DFT results

formula  space group  system  theory  remark  result
Ga6Sr5O14  P2_1/c, monoclinic  Va_Ga, 4e (0.39, 0.06, 0.21)  hybrid DFT (HSE06)  -  (1-/3-) transition level above the valence band 2.55 eV; (1-/3-) transition level below the conduction band 2.22 eV
BiSnCoLa4  Cmcm, orthorhombic  (010) surface plane, outermost layer La, subsurface La and SnBi  DFT (r2SCAN)  -  surface formation energy 0.5 J/m²
α-GeTe  R3m, rhombohedral  Co_i, at the defect's most favorable μ limit  r2SCAN+rVV10 with HSE06 band edges  -  defect formation energy E^f for a mid-gap Fermi level 1.82 eV
ZnYAsO  P4/nmm, tetragonal  Va_O, at the defect's most favorable μ limit  r2SCAN with HSE06 band edges  further charges may be stable  defect formation energy E^f for a mid-gap Fermi level 1.92 eV
GaMg2SbN4  Pmn2_1, orthorhombic  Va_Sb  r2SCAN with HSE06 band edges  -  ZPL of the conduction-band-to-defect transition (initial charge state +3) 1.41 eV; relaxation energy for electron capture in charge state +3 0.72 eV; average phonon energy for electron capture in charge state +3 25 meV; lower limit on the Huang–Rhys factor for electron capture by a center of charge +3 28.4; classical ΔEb for nonradiative electron capture at charge +3 0.17 eV; Eem (radiative e⁻ capture, initial charge +3) 0.69 eV
Ba2LaCu3O7  Pmmm  (001) surface, ending in Cu over 2 O  DFT (r2SCAN)  -  work function 5.9 eV
Ge4P3  R-3m  -  r2SCAN+rVV10  -  monolayer strain on release from the crystal -1.3 %; interlayer spacing in the crystal 10.81 Å; shortest interatomic distance between layers 2.95 Å
In2Li3  R-3m, rhombohedral  (0001) surface plane, outermost layer Li, subsurface In  DFT (r2SCAN)  -  work function 2.9 eV
TaSrF7  P2_1/m, monoclinic  Ta_Sr  DD-RSH-CAM  further charges may be stable  (4+/3+) transition level above the valence band 2.45 eV; (4+/3+) transition level below the conduction band 9.27 eV; (3+/2+) triple donor level above the valence band 7.42 eV; (3+/2+) triple donor level below the conduction band 4.29 eV; (2+/1+) double donor level above the valence band 8.63 eV; (2+/1+) double donor level below the conduction band 3.08 eV
zinc-blende ZnS  F-43m, cubic  Va_Zn  hybrid DFT (HSE06)  the host may rearrange around v_Zn(+1); shallow levels aren't counted  most positive stable charge state 1 e
ordered Sr0.75Ca0.25O  Cmmm, orthorhombic  Va_O, 4i Wyckoff site with reduced coordinates (0, 0.26, 0)  hybrid DFT (HSE06)  further charges may be stable  (2+/1+) double donor level above the valence band 2.31 eV; (2+/1+) double donor level below the conduction band 2.50 eV; (1+/0) donor level above the valence band 3.92 eV; (1+/0) donor level below the conduction band 0.90 eV
V2Tl4O7  P-3m1, trigonal  (10-10) surface plane, outermost layer 2 Tl, subsurface O  DFT (r2SCAN)  -  half the trace of the surface stress tensor (tensile positive) 0.5 N/m
InP  F-43m  Sn migration by the vacancy mechanism, zinc-blende, on In's site, paired with a vacancy of In, charge -2  hybrid DFT (HSE06)  -  ΔEm for 3D migration 2.09 eV; highest transition-state energy among solute hops 2.09 eV
Ba4P2O  Cmce  (110) surface, ending in Ba over Ba and P, from the bulk band edges  hybrid DFT (HSE06)  -  VBM depth below vacuum 2.6 eV
ordered SnTe0.5S1.5  C2/m, monoclinic  Va_Sn, most favourable growth environment for this defect, position 4i, (x, y, z) = (0.25, 0, 0.5)  r2SCAN+rVV10 with HSE06 band edges  -  energy of formation for net charge -2 with the electron chemical potential at the VBM 4.25 eV
InMg7  I4/mmm, tetragonal  (101) surface plane, outermost layer In, subsurface Mg  DFT (r2SCAN)  -  work function 4.0 eV
2H-AlN  -  C_N-Ti_Al associate  PBE0  -  Eb (> 0 is attractive) for C_N^{0} + Ti_Al^{1+} ⇌ (C_N-Ti_Al)^{1+} 0.21 eV; Eb (> 0 is attractive) for C_N^{1-} + Ti_Al^{1+} ⇌ (C_N-Ti_Al)^{0} 1.22 eV; Eb (> 0 is attractive) for C_N^{1-} + Ti_Al^{0} ⇌ (C_N-Ti_Al)^{1-} 0.08 eV
Cr0.25Ru0.75Si  P2_13, cubic  chemically disordered alloy  DFT (r2SCAN)  -  enthalpy of formation -0.6 eV atom⁻¹
delafossite CuGaO2  R-3m  interstitial H  r2SCAN with HSE06 band edges  -  (0/1-) acceptor level above the valence band 2.33 eV; (0/1-) acceptor level below the conduction band 0.12 eV
Co2Ga2Sn  P-3m1  (0001) surface, ending in Ga over Co  DFT (r2SCAN)  -  surface formation energy 1.6 J/m²
Al12SrO19  P6_3/mmc, hexagonal  -  DFT (r2SCAN)  -  formation energy relative to the convex hull 0.0 meV per atom; energy of cohesion 6.41 eV atom⁻¹; density ρ 4.03 g/cc
HfCrCuS4  Imma, orthorhombic  (001) surface plane, outermost layer Cu, subsurface Cr2S4 and, on the other side, outermost layer Hf2S4, subsurface Cu  DFT (r2SCAN)  -  surface energy γ̄ (mean of top and bottom surfaces) 0.67 J/m²; occupied surface-state level above the bulk VBM 0.21 eV; mean tensile surface stress τ (in-plane average) 0.2 N/m
C6H6O4  P2_1/m, monoclinic  (10-2) surface plane, outermost layer half a plane of H, subsurface H (out of CH), C (out of C2O), O (out of H2O), O (out of C2H2O), C2H2 (out of C2H2O), 2 H (out of H2O), CO (out of C2O), C (out of CH), CO, half a plane of H and CO, from the bulk band edges  hybrid DFT (HSE06)  -  E_vac − E_CBM 2.1 eV
SrMg3Si3  Cmcm  (110) surface, ending in Sr over Mg  DFT (r2SCAN)  -  half the trace of the surface stress tensor (tensile positive) 0.5 N/m
beta-SiC  -  B_Si  hybrid DFT (HSE06)  at or just beyond a band edge in HSE06  (1+/0) donor level above the valence band 0.01 eV; (1+/0) donor level below the conduction band 2.22 eV
ZnSiAsP  Cc  Zn vacancy  r2SCAN with HSE06 band edges  further charges may be stable  unpaired-electron count n_unp at a net charge of +2 0.00; unpaired-electron count n_unp at a net charge of -1 1; unpaired-electron count n_unp at a net charge of -2 0.00
Ru3Ca2O8  C2/m, monoclinic  (110) surface plane, outermost layer O, subsurface O and Ca, from the bulk band edges  hybrid DFT (HSE06)  -  VBM depth below vacuum 5.4 eV
ScAgSe2  P-3m1, trigonal  Va_Sc, at the defect's most favorable μ limit  r2SCAN with HSE06 band edges  further charges may be stable  energy of formation for net charge +1 with the electron chemical potential at the VBM 2.21 eV; energy of formation for net charge -2 with the electron chemical potential at the VBM 2.34 eV; energy of formation for net charge -3 with the electron chemical potential at the VBM 2.44 eV
AlZn3Ni2La2  Cm, monoclinic  (010) surface plane, outermost layer AlZn3Ni2La2, subsurface AlZn3Ni2La2  DFT (r2SCAN)  -  half the trace of the surface stress tensor (tensile positive) 1.3 N/m
HgZn3Te4  Pmn21  F on Te's site, site 2a at 0 0.82 0.86, in the growth that favours it most  r2SCAN+rVV10 with HSE06 band edges  further charges may be stable  energy of formation for net charge +1 with the electron chemical potential at the VBM 1.00 eV; energy of formation for net charge -1 with the electron chemical potential at the VBM 2.24 eV
rutile GeO2  -  lithium interstitial migration, q = +1  DFT (r2SCAN)  -  ΔEm ([0 0 1] direction) 0.00 eV; 3D migration energy Em (upper bound) 2.46 eV
tetragonal Ru2Ge3  -  (100) surface plane, outermost layer Ge, subsurface 2 Ru  DFT (r2SCAN)  -  work function 4.8 eV